When the (150) surface of Sr2MnCu2N (Cmmm) is calculated with DFT-r2SCAN, the surface energy per unit area is 0.8 J/m².
We ran DFT-r2SCAN on gadolinium titanium tantalate (GdTiTaO6) (Pnc2) and found that its heat of formation is -3.5 eV per atom.
When Rh2Bi (Fm-3m) is calculated with DFT-r2SCAN, the shear modulus is 39 GPa and the elastic modulus is 107 GPa.
When strontium carbide (SrC2) (P3_121) is calculated with DFT-r2SCAN, the compression modulus is 47 GPa.
When GdZr6WO16 (I422) is calculated with HSEsol, the heat of formation is -3.4 eV per atom.
We ran derived from HSE06, and from the study of doping limits (r²SCAN, against HSE06's band edges) on Sr3Sc2O5Te (P4/mmm) and found that its energy span from the hole-doping limit to the electron-doping limit is 2.86 eV.
When Cd2PCl (Pna2_1) is calculated with r²SCAN+rVV10, the ρ is 4.45 g/cm³, the energy relative to the most stable decomposition products is 56 meV/atom and the cohesive energy Ec is 2.45 eV per atom.
We ran r²SCANh on ZnGa3TiN5 (P1) and found that its total magnetic moment per atom is 0.0 μ_B/atom.
We ran DFT-HSE06 on V2Mo3O12 (P2_1/c) and found that its computed direct band gap is 2.45 eV and its computed band gap including spin-orbit coupling is 2.45 eV.
We ran r²SCAN0 on CoAlO3 (R3c) and found that its computed VBM–CBM gap is 5.3 eV.
When a (101) slab of LaMg2Zn4 (I4/mmm) is calculated with DFT-r2SCAN, the surface energy per unit area is 0.9 J/m².
When NaLa7Ru3Rh4Si5 (Imm2) is calculated with DFT-r2SCAN, the ρ is 6.59 g/cm³, the energy relative to the most stable decomposition products is 54 meV/atom, the cohesive energy Ec is 5.43 eV per atom and the density of states at the Fermi level is 0.67 per eV per atom.
We ran DFT-r2SCAN on NaLi4CuAs2 (Cc) and found that its mean atomic volume is 16 Å^3/atom.
We ran DFT-r2SCAN on Zr11C8 (C2/m) (without spin polarization) and found that its mean atomic volume is 15 Å^3/atom.
We ran DFT-r2SCAN on Pt2CuAl (P4/mmm) and found that its total magnetic moment per atom is 0.0 μ_B/atom.
We ran DFT-r2SCAN on Rh (C2/m) and found that its total magnetic moment per atom is 0.0 μ_B/atom.
We ran r²SCAN+rVV10 on KNaSb2F10 (P1) and found that its heat of formation is -2.7 eV per atom.
We ran DFT-PBEsol on Hf10InGa3C6Sb (P3m1) and found that its shear modulus is 93 GPa and its elastic modulus is 229 GPa.
We ran DFT-r2SCAN on the (11-2) surface of NaCaSiTe3 (C2/m) (remark: perhaps lowered by a distortion) and found that its surface energy per unit area is 0.4 J/m².
When the (010) surface of Ba2LaTaO6 (P21/c) is calculated with DFT-r2SCAN, the H2 adsorption energy ΔE_ads in the molecular state from r2SCAN is -0.13 eV.
We ran r²SCANh on MgHf(BO3)2 (R-3) and found that its computed direct band gap is 6.65 eV, its ρ is 5.46 g/cm³ and its energy relative to the most stable decomposition products is 6 meV/atom.
We ran DFT-r2SCAN on Ti (P6/mmm) (remark: the magnetic order is undecided) and found that its total magnetic moment per atom is 0.1 μ_B/atom.
We ran DFT-r2SCAN on AgCu3I4 (I-42m) and found that its heat of formation is -0.2 eV per atom.
When SrCa2Be2ZnSi3 (Cmcm) is calculated with DFT (LDA), the total magnetic moment per atom is 0.0 μ_B/atom.
When HfPt5Al2 (I4/mmm) (elements: metals) is calculated with DFT-r2SCAN, the minimum site-exchange energy of two unlike atoms is 1.87 eV.
When a (110) slab of Heusler Fe2MnSi is calculated with DFT-r2SCAN, the surface energy per unit area is 2.3 J/m².
When Hf2TiTa5Au2 (Pmma) is calculated with DFT-PBEsol, the total magnetic moment per atom is 0.0 μ_B/atom.
We ran DFT-r2SCAN on Si4O7Te (P-3) (remark: with most of the surface rearranged) and found that its average surface energy of the equilibrium crystal shape is 0.83 J/m², its relative area of the most exposed facet family in the Wulff construction is 66 %, its equilibrium morphology flatness is 1, its crystal elongation from the Wulff construction is 1.57, its equilibrium crystal shape (ECS) sphericity Ψ is 0.89 and its energy of formation of a 5 nm nanocrystal is -2.461 eV per atom.
We ran r²SCAN+rVV10 on La27AcAs26 (Pm-3m) (without spin polarization) and found that its heat of formation is -1.4 eV per atom.
When BaSr3Ti2O8 (Amm2) is calculated with DFT-HSE06, the heat of formation is -3.1 eV per atom.
When titanium disulfide (TiS2) (Pnma) is calculated with r²SCAN+rVV10, the heat of formation is -1.5 eV per atom. Experiment gives TiS2 (hexagonal, P-3m1) a formation enthalpy of -407.1 kJ/mol (298 K).
We ran r²SCAN+rVV10 on a (100) slab of CaMgSnS4 (P4_122) and found that its surface energy per unit area is 0.6 J/m².